Simulation summary

NSiVZr (R3m, no. 160) was studied in r2SCAN, where its volume equals 13.5 Å³/atom.